First-principles data

compound & space group & case & measured & theory & result \\
\hline
VCl2 & C2/m & -2% biaxial strain in the (001) plane & unstrained VCl2 (hexagonal, P-3m1): density = 3.09 g/cm³ & PBE+D3(BJ) & a-axis lattice constant 5.710 Å; length of lattice vector b 3.509 Å; c-axis length 5.917 Å; mass density 3.416 g/cm^3; average nearest-neighbor distance 2.436 Å; shortest V nearest-neighbour distance 2.436 Å \\
Hg2ClI & I4mm & +2% uniaxial strain along [110] & - & r2SCAN+D3(BJ) & volume 32.6 Å³ per atom \\
cubic MnS₂ (manganese disulfide) & No. 205 & - & - & PET-OMat-S (machine-learned potential) & volume 13.6 Å³ per atom \\
trigonal AlYN₂ & No. 156 & -1.6% biaxial strain in the (0001) plane & - & PBE & electron effective mass 0.34 m0 \\